DFT results

wurtzite AlN (P63mc), O on N's site next to Ti on Al's site, charge -1, spin 3/2, about C1 symmetry, nucleus: Al with 1 O at 1.80 Å and 3 N at 1.86 to 1.88 Å, 3.21 Å from the atom with the most spin by r2SCAN on HSE06 geometries -> quadrupole coupling eQVzz/h of ²⁷Al 6.63 MHz, net spin on the atom (in its Voronoi cell) 0.012 electrons
reactant complex of the gas-phase silylation WH2Cp2 + Si2Cl6 → WH(SiCl3)Cp2 + SiHCl3, singlet by PW6B95-D3(BJ)//ωB97X-D3(BJ) (remark: not checked against measurements) -> enthalpy at 298 K relative to the separated reactants -28.9 kJ/mol